[DFT-r2SCAN] InCuMgTe3 in Cm, (010) slab, 4.4 Å thick: electron affinity = 3.54 eV